With PBE0-D3(BJ)//ωB97X-D3(BJ), we obtain for gaseous NiHF (name: fluorohydridonickel) (remark: the singlet is spin-contaminated, so the true gap is probably about twice this) an electronic energy of the singlet relative to the triplet of 0.60 eV. With r2SCAN-D4//ωB97X-D3(BJ), we obtain for gaseous OsOCl⁺ (triplet, cation of: chlorooxoosmium) (remark: the singlet is spin-contaminated, so the true gap may differ much; a ground state's spin is unsure) an electronic energy of the singlet relative to the triplet of 0.17 eV.